First-principles data

AlGa2P3(11-20) surface (space group P3m1), d_slab = 5.8 Å by DFT-PBE => ionization potential 5.49 eV
Al6As8GaIn (space group P1) by PBE+D3(BJ) => computed E_gap 1.26 eV
AsAuClLi(010) surface (space group Pmmn), d_slab = 14.3 Å by DFT-PBE => DOS within ~0.2 eV of EF 0.157 states/eV per atom
Li2Ga2SiGe (space group P-4m2) by vdW-DF-C09 => formation energy referenced to the F-43m phases of LiGaSi and LiGaGe 2.227 meV/atom
BaSrIn4As4 (space group P-3m1), neutral Li interstitial, 30-atom cell by PBE+D3 => computed electronic gap between occupied and empty levels 0.000 eV
GaLi2PTe, (110)-oriented slab, film thickness ~10 Å, plane indexed on the ordered lattice, Cu replacing the outermost Li atoms by revPBE => workfunction 4.85 eV
GeHfN8Si4 (space group I-4) by GFN1-xTB (tight binding) => volume 11.3 Å³ per atom
Bi2O2Se(101) surface (space group I4/mmm), d_slab = 11.2 Å by PBE+D3(BJ) => ionization potential 4.56 eV [experimental value: Bi2O2Se (I4/mmm): ionisation energy = 5.1 eV (n-type, valence band level)]
CaSiGe (space group R3m), (11-20) surface, 7.8 Å film by DFT-r2SCAN => mean NN distance 2.583 angstrom, extent of the slab's atomic coordinates along the surface normal 6.246 angstrom, minimum nearest-neighbour distance 2.369 angstrom
ordered AlP0.4As0.6(11-20) surface (space group R3m), d_slab = 8.0 Å by PBE+D4 => computed E_gap 1.24 eV
alpha-quartz GeO2(0001) surface, d_slab = 7.6 Å by PBE+D3 => ionization potential 8.16 eV
Al5Ni2 (space group P63/mmc), Fe at the Ni position (Fe_Ni) (9-fold site), 1 out of 8 by DFT-r2SCAN => DOS within ~0.4 eV of EF 0.324 states/eV per atom
PtSTe(11-20) surface (space group P3m1), d_slab = 9.6 Å by DFT-PBE => mean NN distance 2.446 angstrom, extent of the slab's atomic coordinates along the surface normal 8.045 angstrom, minimum nearest-neighbour distance 2.285 angstrom
Al3Zr (space group C2/m) by DFT-PBE => DOS within ~0.4 eV of EF 0.268 states/eV per atom
As8B5Sc3 (space group Pm), Se at the As position (Se_As) (site 8 of 8), 1 out of 16 by PBE+rVV10L => DOS within ~0.4 eV of EF 0.285 states/eV per atom
HgSeSnTe (space group R3m), free-standing 2D crystal, 2-layer by PBE+D3(BJ) => mean NN distance 2.785 angstrom, vertical distance between the top and bottom atoms 13.12 angstrom, average interlayer spacing 7.985 angstrom
AlAsInP (space group R3m), Zn at the Al position (Zn_Al), 1 out of 7 by DFT-r2SCAN => length of lattice vector a 4.085 angstrom, c 20.09 angstrom, mean dopant–neighbour distance over the 4 closest atoms 2.450 angstrom, volume change per atom -0.151 %
RuNiGe2 (space group P21), (001) surface, 4.7 Å film by DFT-r2SCAN => workfunction 4.74 eV
LiGe2N3 (space group Cmc21), (110) surface, 4.8 Å film by DFT-PBEsol => ionization potential 5.45 eV
TiGeCSi (space group P3m1) by MACE-MPA-0 (machine-learned potential) (remark: doubtful: it relaxed to a cell whose proportions differ from the given one's by over 8%) => volume 16.0 Å³ per atom
Ru by DFT-PBE => DOS within ~0.2 eV of EF 0.810 states/eV per atom, Fermi velocity averaged over the Fermi surface 6.708 10⁵ m/s
Ge2NiPd(100) surface (space group Pmn21), d_slab = 5.3 Å by DFT-PBEsol => specific surface energy 1.42 J m-2
Al2CuNi(110) surface (space group P4/mmm), d_slab = 6.1 Å by DFT-PBE => DOS within ~0.2 eV of EF 0.405 states/eV per atom
HfSi4TiZr2 (space group Pm), neutral Si self-interstitial (Si_i), 32-atom cell, chemical potentials of the pure elements by DFT-PBE => formation energy 3.79 eV